Computed values

derived from HSE06, and from the study of doping limits (r²SCAN, against HSE06's band edges) predicts that RbSiTe2 [Fmm2] has a span between the two doping limits of 0.89 eV.